First-principles data

| formula | system | theory | remark | result |
|---|---|---|---|---|
| H adsorbed on the Ni/Si-terminated (111) surface of NiSi with 6.0 preadsorbed I atoms per nm² | A = 1.16 nm² | RPBE//rev-vdW-DF2 | the same calculation in rev-vdW-DF2 missed its lab check on clean surfaces | formation energy relative to H2(g) -0.03 eV; weakening of adsorption relative to the clean surface (positive if weaker) 0.50 eV |
| ScI/ScSi(010) (Sc/Si-terminated, axis convention c < a < b) | - | optB88-vdW//rev-vdW-DF2 | the same calculation in rev-vdW-DF2 missed its lab check | reaction energy of formation from solid scandium, gaseous HI and gaseous H2 -1.84 eV |
| adsorbed COOH on Ru(0001) bearing 0.6 preadsorbed 4-isopropyltoluene (p-cymene) molecules per nm² | 1.59 nm² cell, cymene: p-cymene | RPBE//rev-vdW-DF2 | the same calculation in rev-vdW-DF2 missed its lab check on clean surfaces | formation energy E_f with respect to gaseous H2O, CH4 and H2 1.83 eV |
| CH2/Rh(111) with 1.9 acac nm⁻² preadsorbed | 1.57 nm² cell, acac: acetylacetonate | rev-vdW-DF2 | this method missed its lab check on clean surfaces | formation energy ΔE_f with respect to gaseous CH4 and H2 0.79 eV |
| SiH2CH3 on Si-terminated tetragonal MoSi2(112) with 8.1 preadsorbed Cl atoms per nm² | A = 1.24 nm² | rev-vdW-DF2 | this method missed its lab check on clean surfaces; the surface itself rearranges; the layer rearranges into a higher form than its reference, and a lower one may exist; an adsorbed state may be short-lived; the layer has a lower arrangement that the search missed; may include a further rebuilding of the surface | formation energy E_f with respect to gaseous CH4, SiH4 and H2 0.51 eV; weakening of adsorption relative to the clean surface (positive if weaker) 1.13 eV |
| F on O's site in amorphous In-Ga oxide (In:Ga = 3:1) | at an O site originally bonded to Ga at 1.85 Å, In at 2.17 Å, In at 2.31 Å, In at 2.32 Å, Fermi level at the conduction band minimum, against ½F2 and ½O2 | HISS | a learned potential made the glass; not checked against measurements; one site in one model | defect formation energy E^f[X^q] for q = +1 -0.39 eV |
| cyclo-CCCCHCH_ads at the Si/Ti-terminated Ti5Si3(0001) surface | - | optB88-vdW//rev-vdW-DF2 | the same calculation in rev-vdW-DF2 missed its lab check; the program warned about an electronic state | formation energy ΔE_f with respect to gaseous CH4 and H2 4.35 eV |
| BH2 adsorbed on Mo(321) already carrying 3.6 N(CH3)2 adsorbates per square nanometre | A = 1.11 nm² | rev-vdW-DF2 | this method missed its lab check on clean surfaces; the layer rearranges into a higher form than its reference, and a lower one may exist | formation energy ΔE_f with respect to gaseous BH3 and H2 -2.39 eV; weakening of adsorption relative to the clean surface (positive if weaker) 0.36 eV |
| an O vacancy near the interface of Si2N2O on Si(001) | 2.7 Å into the amorphous Si2N2O from interface 1, at a site bonded to 2 Si, Fermi level at the VBM of Si, against O2 molecules | DFT (r2SCAN) | one site in one model; the defect moves or rebonds away from this site; not checked against measurements | E^f (q = 0) 4.85 eV |
| interstitial Cl in amorphous In-Ga oxide (In:Ga = 1:5) | at a site where it rests at charge -1 as a chloride ion, with Cl bonded to In at 2.57 Å, In at 2.94 Å, Fermi level at the conduction band minimum, against ½Cl2 | HSE06 (relaxed in HSE06) | a learned potential made the glass; not checked against measurements; one site in one model; includes a lasting rearrangement of the glass | defect formation energy E^f[X^q] for q = -1 -1.13 eV |
| SiH3 adsorbate on delta-Ni2Si(100) indexed with b < a < c, Ni termination, precovered with CH2CHCH2 at 2.9 nm⁻² | A = 1.05 nm² | rev-vdW-DF2 | this method missed its lab check on clean surfaces; the layer rearranges into a higher form than its reference, and a lower one may exist | formation energy ΔE_f with respect to gaseous SiH4 and H2 -1.10 eV; weakening of adsorption relative to the clean surface (positive if weaker) 0.77 eV |
| F_O defect in melt-quenched amorphous InGaZnO4 (quench rate: 270 K/ps) | O site, d(O–Zn) = 1.87, 1.98 Å and d(O–In) = 2.08, 2.22 Å in the defect-free cell, E_F = E_CBM, chemical potentials from ½F2 and ½O2 | DD-PBE0 | a learned potential made the glass; not checked against measurements; one site in one model | defect formation energy E^f[X^q] for q = +1 -0.74 eV |
| Si_C near the 4H-SiC(11-20)/SiO2 interface | 0.5 Å into the 4H-SiC from interface 1, at a site bonded to 4 Si, Fermi level at the VBM of 4H-SiC, against Si and graphite | DFT (r2SCAN) | one site in one model; not checked against measurements | E^f (q = +2) 2.87 eV; E^f (q = 0) 3.66 eV |
| atomic Ta adsorbed on Al-terminated Al3Ta(110) precovered with 17.9 Ta per nm² | 1.4 nm² cell | r2SCAN+rVV10//rev-vdW-DF2 | the same calculation in rev-vdW-DF2 missed its lab check on clean surfaces | E_form relative to bulk Ta 0.22 eV; weakening of adsorption relative to the clean surface (positive if weaker) -2.19 eV |
| interstitial H near the interface of Al2SiO5 on GaN(0001) | 1.8 Å into the amorphous Al2SiO5 from interface 1, the Ga face, (0001), of GaN against Al2SiO5, bonded to 1 O at charge +1, bonded to 1 Si at charge -1, Fermi level at the VBM of GaN, against H2 molecules | hybrid DFT (HSE06) | one site in one model; the H stays a proton, with its electrons on the stack's own atoms; not checked against measurements | E^f (q = 0) 1.94 eV |
| CH3CH adsorbate on the Al/Ru-terminated RuAl(110) facet | - | RPBE//rev-vdW-DF2 | the same calculation in rev-vdW-DF2 missed its lab check; some starts fell apart, so it may be short-lived | formation energy ΔE_f with respect to gaseous CH4 and H2 1.97 eV |